We ran ωB97X-D3(BJ) on gaseous TiCl4(NH3)⁺ (doublet, cation of: amminetetrachlorotitanium) and found that its shortest Ti-Cl distance (center to ligand) is 2.123 Å, its longest Ti-Cl distance (center to ligand) is 2.320 Å, its Ti-N distance is 2.154 Å, its smallest Cl-Ti-Cl angle is 66 degrees, its largest Cl-Ti-Cl angle is 124 degrees and its smallest Cl-Ti-N angle is 84 degrees.